Calculated properties

GGA-PBEsol predicts that trigonal Ta4NbCN4 [P3m1] (remark: without LO-TO splitting) has a highest-frequency Γ mode without LO–TO splitting of 692 1/cm.
r²SCAN gives orthorhombic YRuCu [Imma] (under biaxial strain of +1% in the (001) plane) (remark: without LO-TO splitting) a highest-frequency Γ mode without LO–TO splitting of 248 1/cm.
GGA-PBEsol predicts that monoclinic Be2Zn3CdSe2Te4 [C2] (uniaxially strained by -1% along [100]) (remark: without LO-TO splitting) has a highest-frequency Γ mode without LO–TO splitting of 469 1/cm.
HSEsol predicts that omega-Ti (remark: without LO-TO splitting) has a highest-frequency Γ mode without LO–TO splitting of 256 1/cm.
GGA-PBEsol gives HfGe3O8 [Pm] (remark: without LO-TO splitting) a highest-frequency Γ mode without LO–TO splitting of 902 1/cm.
r²SCAN predicts that SrAg5 [F-43m] (remark: without LO-TO splitting) has a highest-frequency Γ mode without LO–TO splitting of 213 1/cm.
r²SCAN+D3(BJ) predicts that 1T-ZrTe2 [P-3m1] (+2% uniaxial strain along [11-20]) (remark: without LO-TO splitting) has a highest-frequency Γ mode without LO–TO splitting of 214 1/cm.
EAM (force field) predicts that tetragonal Ti3Cu [I4/mmm] (remark: doubtful: it relaxed to a cell whose proportions differ from the given one's by over 8%; without LO-TO splitting) has a highest-frequency Γ mode without LO–TO splitting of 300 1/cm.